First-principles data

NbWO₄ (Cmmm), +2.25% shear strain between [001] and [100]
functional: GGA-PBEsol
remark: doubtful: the average over energy may be far from the value at the Fermi level itself, and can even change the other way
average DOS within approximately ±0.2 eV of the Fermi level: 0.473 states/eV per atom

La₂BiO₂ (I4/mmm)
functional: GGA-PBEsol
average DOS within approximately ±0.2 eV of the Fermi level: 0.156 states/eV per atom

BaReBi₂ (I4̄m2)
functional: revPBE
average DOS within approximately ±0.2 eV of the Fermi level: 0.813 states/eV per atom

LiBe₂SiGe (P4/nmm), -0.5% biaxial strain in the (001) plane
functional: GGA-PBE
remark: doubtful
average DOS within approximately ±0.2 eV of the Fermi level: 0.212 states/eV per atom